DFT results

r2SCAN gives monoclinic Na4GaVN4 in #14 a magnetization M of 0.00 μB per atom. r2SCAN gives trigonal SrBe2SiO5 in #159 a magnetization M of 0.00 μB per atom. HSE06+D3 gives SrCaSeS in R3m a magnetization M of 0.00 μB per atom. r2SCAN gives VAlSi14C16 in P3m1 a magnetization M of 0.00 μB per atom. r2SCAN gives rhombohedral RuBO3 in #167 a magnetization M of 0.00 μB per atom. r2SCAN gives tetragonal AgInSi2As4 in #82 a magnetization M of 0.00 μB per atom. r2SCAN predicts that trigonal SbSiAs4Te3 in #147 has a magnetization M of 0.00 μB per atom. r2SCAN+rVV10 gives tetragonal KNaIr4Zn2Ge4 in #99 a magnetization M of 0.00 μB per atom.